crystal & symmetry & system & method & PAW-sphere p spin population of the atom [electrons] \\
\hline
alpha-quartz O$_{2}$Si & P3$_{2}$21, #154 & Ir$_{Si}$, charge 0, spin 3/2, about C1 symmetry, nucleus: O with 1 Si at 1.61 Å and 1 Ir at 1.84 Å, part of the defect, 1.84 Å from the atom with the most spin & HSE06 & 0.196 \\